First-principles data

We ran r²SCAN+D3(BJ) on BSe (P-3m1) and found that its effective mass of electrons is 0.35 mₑ.